DFT results

| Crystal | Symmetry | System | expt. | Method | Remark | Result |
|---|---|---|---|---|---|---|
| RuCoAl₂(110) | P4/mmm | 4.1 Å thick film | - | PW91 | doubtful: it includes the strain energy of another functional's geometry | surface energy 2.2 J m-2 |
| Cd₂HgS₃ | Imm2 | indium atom occupying a cadmium lattice site, 1-in-10 doping, with -0.75% equibiaxial strain parallel to (001) | - | SevenNet-l3i5 (machine-learned potential) | - | substitutional energy 0.1 eV |
| CdHgSTe | P3m1 | (11-20) surface, 8.7 Å film | - | HSE06 | - | EA 3.8 eV |
| SnSi₄Ge₅ | Cm | antimony atom occupying a silicon lattice site (site 4 of 4), substituted fraction x = 1/12 | - | PBEsol | - | average DOS within approximately ±0.4 eV of the Fermi level 0.154 states/eV per atom |
| In₃GaTe₄(100) | I4̄2m | 4.1 Å thick film | - | LDA | - | EA 4.6 eV |
| HfSnO₄ | Cmmm | nitrogen atom occupying an oxygen lattice site (next to 2 Hf and 1 Sn), 25% N-doped, -0.8% (010) epitaxial strain ({110} in tetragonal indexing) | - | PBE | - | total spin moment per cell 1 μB; maximum spin magnetic moment on a single atom 0.612 μB |
| TiAl₂GaO₆ | R3 | - | - | optB88-vdW | - | average DOS within approximately ±0.4 eV of the Fermi level 0.324 states/eV per atom; spin polarisation in the vicinity of the Fermi level 98.37 %; maximum spin magnetic moment on a single atom 0.865 μB |
| ErTlSeTe | R3m | - | - | MACE-MPA-0 (machine-learned potential) | - | E_form -1.2 eV/atom |
| In₂CO | R3m | neutral carbon-site vacancy, calculated in a cell of 28 atoms | - | PBE | - | average DOS within approximately ±0.4 eV of the Fermi level 0.155 states/eV per atom |
| ZrP₂ (zirconium diphosphide) | Pnma | (010) facet, 5.2 Å thick film | - | PBEsol | - | surface energy 1.5 J m-2 |
| Bi₃Sb₃Se₃Te₅S | - | 2D form | - | r2SCAN | doubtful: it includes the strain energy of another functional's geometry | mixing energy relative to isostructural BiSbSeTe₂ and BiSbSeS₂ sheets -3.308 meV atom⁻¹ |
| spinel zinc rhodium oxide | - | neutral oxygen-site vacancy, calculated in a cell of 56 atoms | - | PBE | - | average outward relaxation of the first-neighbor shell around the defect -0.151 angstrom; max. displacement of host atoms 0.302 angstrom |
| HgZnSTe | R3m | - | - | PBE | - | lattice parameter along the a axis 4.309 angstrom; c-axis lattice parameter 20.91 angstrom |
| AlCl3 | - | Se substituting for Cl in a sheet, under +1% of biaxial strain in its plane, 4.17% Se | - | PBEsol | - | geometric thickness (center to center of the outermost atoms) 2.872 angstrom; average bond length at the dopant site (2 nearest neighbors) 2.483 angstrom; change in the in-plane area per atom 0.000 % |
| fluorite-type lutetium dihydride(110) | - | 5.3 Å thick film | - | r2SCAN | - | work function Φ 2.2 eV |
| Ta₂Nb₃N₅ | Amm2 | - | - | PET-MAD-S 1.6 (machine-learned potential) | - | Voigt–Reuss–Hill shear modulus 211.8 GPa; modulus of elasticity (Hill average) 504.8 GPa |
| Ba2TiNbO6 | P4/mmm | neutral Ba vacancy, 30-atom cell, from the pure elements | - | PET-MAD-S 1.6 (machine-learned potential) | - | defect formation energy 3.8 eV |
| CoCuAl | F-43m | - | - | PBEsol | - | bulk modulus B 140 GPa |
| LiBaGaF₆ | P312 | neutral fluorine-site vacancy, calculated in a cell of 27 atoms | - | HSE06@PBE | - | calculated largest energy gap near the Fermi level 4.758 eV; calculated energy of the lowest unoccupied state relative to the highest occupied state 1.639 eV; total spin moment per cell 1 μB; maximum spin magnetic moment on a single atom 0.280 μB |
| GeSiO₄ | P4̄2₁m | - | - | HSE06@PBE | - | calculated minimum vertical band gap 4.958 eV |
| NbS₂ (niobium disulphide) | I4₁/amd | - | - | PBEsol | - | average DOS within approximately ±0.2 eV of the Fermi level 0.367 states/eV per atom |
| Ag₂CuSn(010) | P2₁/m | 9.1 Å thick film | - | PBEsol | - | surface energy 0.8 J m-2 |
| Mo₃NbS₈ | P6̄m2 | phosphorus atom occupying a sulfur lattice site (site 4 of 4), doped with 12.5% phosphorus | - | GFN1-xTB (tight binding) | - | average DOS within approximately ±0.4 eV of the Fermi level 0.547 states/eV per atom |
| wurtzite indium(III) arsenide | P6₃mc | - | InAs (F-43m): formation enthalpy = -58.6 kJ/mol (298 K) | PBE+D3(BJ) | doubtful: it includes the strain energy of another functional's geometry | E_form -0.2 eV/atom |
| TiPtSi(110) | F4̄3m | 4.2 Å thick film | - | optB88-vdW | doubtful: it includes the strain energy of another functional's geometry | surface energy 2.2 J m-2 |
| Sc₂InAl₂N₅ | R3m | zinc atom occupying an aluminum lattice site (site 2 of 2), substituted fraction x = 1/8 | - | MACE-MPA-0 (machine-learned potential) | - | substitutional energy 2.9 eV |
| InGaAlP3 | Cm | (010) surface, 8.0 Å film | - | PBE0@PBE | - | ionization potential 6.3 eV |
| YAlO₃ (yttrium orthoaluminate) | Imma | neutral aluminum-on-yttrium antisite, calculated in a cell of 40 atoms | - | r2SCAN | - | average outward relaxation of the first-neighbor shell around the defect -0.289 angstrom; max. displacement of host atoms 0.542 angstrom |
| PbCdS2 | R-3m | (10-10) surface, 4.6 Å film | - | PBEsol | - | mean nearest-neighbour distance 2.587 angstrom; film thickness t from the outermost nuclear positions 3.332 angstrom; closest atom–atom distance 2.474 angstrom |
| GeBi₂Se₂Te₂ | R3m | - | - | LDA | - | V/N 28 Å³/atom |
| CdZnCl₂Br₂ | Cm | 2D form, 2L | - | PBE0@PBE | - | EA 3.1 eV |
| B82-Zr₂Al | P6₃/mmc | - | - | PET-OMat-S (machine-learned potential) | - | E_form -0.4 eV/atom |